{"formula": "Co₂Al₂Ge", "sg": "P3̄m1, #164", "case": "neutral germanium-on-aluminum antisite, 30-atom host supercell", "xc": "HSE12s", "electronic DOS in a window of about ±0.4 eV centered on the Fermi energy [states/eV per atom]": 0.388}
{"formula": "orthorhombic perovskite yttrium indium oxide", "case": "(001)-oriented surface, 10.9 Å slab", "xc": "DFT (PBEsol)", "remark": "doubtful: the cell isn't fully relaxed", "γ_surf [J m-2]": 1.36}
{"formula": "Cd₂HgZn₂Se₅", "sg": "R3m, #160", "case": "(112̄0)-oriented surface, 8.3 Å slab", "xc": "HSE06 hybrid DFT", "calculated band gap Eg [eV]": 2.12}
{"formula": "CaMgSn2O6", "sg": "R3", "xc": "DFT (PBEsol)", "remark": "doubtful", "directionally averaged hole effective mass (harmonic mean) [m0]": 2.953}
{"formula": "Sr₄ZnIn", "sg": "P4/mmm, #123", "case": "(110)-oriented surface, 8.4 Å slab", "xc": "DFT (PBEsol)", "WF [eV]": 2.86}
{"formula": "CsVCl6", "sg": "C2/m", "case": "(010) surface, 10.3 Å film", "xc": "HSE03", "ionisation energy [eV]": 7.83}
{"formula": "HfZrNb₂Sn₂", "sg": "Fmm2, #42", "xc": "optPBE-vdW", "V/N [Å³ per atom]": 21.4}
{"formula": "MoN", "sg": "P63/mmc", "case": "Hf substituting for Mo (site 1 of 2), 1 in 36", "xc": "BLYP", "electronic DOS in a window of about ±0.4 eV centered on the Fermi energy [states/eV per atom]": 0.427}
{"formula": "Sc₂SbSe", "sg": "Pnma, #62", "case": "(001)-oriented surface, 13.4 Å slab", "xc": "r2SCAN meta-GGA", "electronic DOS in a window of about ±0.2 eV centered on the Fermi energy [states/eV per atom]": 0.843}
{"formula": "CuSn₂", "case": "(001) slab, thickness ≈ 12 Å, Al substituted for the outermost Sn", "xc": "HSE06 hybrid DFT", "calculated band gap Eg [eV]": 0.00}
{"formula": "Ga3AlAs3Sb", "sg": "R3m", "case": "P substituting for As (site 2 of 3), 1 in 12", "xc": "r2SCAN meta-GGA", "a [Å]": 4.085, "unit-cell parameter c [Å]": 40.06, "average of the 4 shortest interatomic distances from the doping site [Å]": 2.422, "ΔV_atom/V_atom [%]": -0.713}
{"formula": "NiAl6", "sg": "R-3", "xc": "WC", "V/N [Å³ per atom]": 14.9}
{"formula": "WZnAl2", "sg": "I-4m2", "case": "(100) surface, 3.7 Å film", "xc": "HSEsol", "remark": "doubtful: it includes the strain energy of another functional's geometry", "γ_surf [J m-2]": 2.43}
{"formula": "PdSnSe₃", "case": "phosphorus replacing selenium (next to 3 Pd) in a sheet, 1/12 substitution", "xc": "r²SCAN+D3(BJ)", "WF [eV]": 5.34}
{"formula": "Sr₂Ag₂In", "case": "(101) slab, approximately 9 Å thick, indexed in the ordered unit cell, with Na on the outermost Sr sites", "xc": "rev-vdW-DF2", "remark": "doubtful", "electronic DOS in a window of about ±0.2 eV centered on the Fermi energy [states/eV per atom]": 0.649}
{"formula": "manganese aluminum", "case": "(100) slab, ca. 8 Å thick, in the ordered crystal's own setting", "xc": "DFT-LDA", "calculated band gap Eg [eV]": 0.00}
{"formula": "Ag₂CuPS₄", "sg": "Aem2, #39", "xc": "PET-OMat-S+D3(BJ) (machine-learned potential)", "V/N [Å³ per atom]": 19.4}
{"formula": "PtPd6Ag2", "sg": "C2/m", "case": "(100) surface, 8.3 Å film", "xc": "PBEsol+DMFT", "largest screened d-shell local moment in the paramagnetic phase [μB]": 0.106, "largest unscreened (instantaneous) d-shell local moment [μB]": 0.718, "m*/m_band": 1.125}
{"formula": "BeCdSe₂", "sg": "Pna2₁, #33", "case": "(100)-oriented surface, 10.1 Å slab", "xc": "r2SCAN meta-GGA", "γ_surf [J m-2]": 0.38}
{"formula": "TaWS₃Se", "sg": "Pm, #6", "xc": "HSE06+D3(BJ)", "remark": "doubtful: it includes the strain energy of another functional's geometry", "E_form [eV/atom]": -1.04}
{"formula": "YZrZn2", "sg": "P4/mmm", "case": "(110) surface, 4.8 Å film", "xc": "DFT (PBEsol)", "WF [eV]": 3.65}
{"formula": "In₅N₂As₂Sb", "sg": "R3m, #160", "xc": "vdW-DF2", "remark": "doubtful: it includes the strain energy of another functional's geometry", "E_form [eV/atom]": 0.25}
{"formula": "La₂IrGe₃", "sg": "P6/mmm, #191", "xc": "HSE12s", "electronic DOS in a window of about ±0.4 eV centered on the Fermi energy [states/eV per atom]": 0.349}
{"formula": "K2MgC2O6", "sg": "R-3m", "case": "neutral O vacancy, 33-atom cell", "xc": "DFT (PBEsol)", "calculated largest eigenvalue gap in the neighborhood of the Fermi level [eV]": 2.979, "calculated occupied-unoccupied gap [eV]": 2.979}
{"formula": "Hf₂V₃Rh", "sg": "R3̄m, #166", "case": "scandium replacing hafnium, 1/8 substitution", "xc": "r²SCAN+SOC", "remark": "doubtful: the average over energy may be far from the value at the Fermi level itself, and can even change the other way", "electronic DOS in a window of about ±0.4 eV centered on the Fermi energy [states/eV per atom]": 0.882}
{"formula": "HfCoAl", "sg": "P31m, #157", "case": "ruthenium replacing cobalt (9-fold site), 1/9 substitution", "xc": "MS-B86bl", "remark": "doubtful: it includes the strain energy of another functional's geometry", "substitution energy [eV]": -0.18}
{"formula": "Co₂Ag₃Al₃", "sg": "Cm, #8", "case": "(010)-oriented surface, 4.3 Å slab", "xc": "r2SCAN meta-GGA", "remark": "doubtful", "γ_surf [J m-2]": 1.50}
{"formula": "zinc aluminum selenide", "sg": "P4̄2m, #111", "case": "gallium replacing zinc, 1/8 substitution", "xc": "r2SCAN meta-GGA", "a [Å]": 5.453, "unit-cell parameter c [Å]": 5.684, "average of the 4 shortest interatomic distances from the doping site [Å]": 2.598, "ΔV_atom/V_atom [%]": 0.933}
{"formula": "BeLa₃AlS₇", "sg": "P6₃, #173", "case": "germanium replacing aluminum, 1/4 substitution", "xc": "HSE06 hybrid DFT", "calculated largest eigenvalue gap in the neighborhood of the Fermi level [eV]": 1.682, "calculated occupied-unoccupied gap [eV]": 0.677, "net spin magnetization integrated over the cell [μB]": 1, "largest local magnetic moment (spin contribution) [μB]": 0.229}
{"formula": "InGa₃Al₄As₈", "sg": "C2, #5", "case": "neutral aluminum-on-gallium antisite (site 1 of 2), 32-atom cell, chemical potentials of the pure elements", "xc": "r2SCAN meta-GGA", "defect formation enthalpy ΔHf [eV]": -0.38}
{"formula": "Zr2BiO2", "sg": "I4/mmm", "case": "neutral Zr-on-Bi antisite, 25-atom cell, from the pure elements", "xc": "AM05", "remark": "doubtful: it includes the strain energy of another functional's geometry", "defect formation enthalpy ΔHf [eV]": 2.62}
{"formula": "GaAl₅", "sg": "P3̄m1, #164", "xc": "DFT (PBEsol)", "E_form [eV/atom]": 0.00}